Computed values

Calculations on monoclinic MgTi2TaN5 in Cm, No. 8 with r²SCAN+rVV10 yield a total magnetic moment per atom of 0.0 μB/atom.